Calculated properties

At the LAK on r2SCAN geometries level, an O atom (bonded to 1 In, 2 Ga and 1 Zn; to 2 Ga and 1 Zn without the defect; 2.78 Å from the defect) at an O vacancy holding one H (charge +1; as H on metal; the missing O was bonded to 1 In and 2 Ga; nearest metals Ga at 1.9 Å, In at 2.1 Å, Ga at 2.4 Å, Zn at 2.8 Å and In at 3.6 Å) in amorphous phase of In-Ga-Zn-O with 1:2:1 cation stoichiometry (remark: such values missed their lab check; a learned potential made the glass) shows a quadrupole coupling C_Q of ¹⁷O of 2.10 MHz.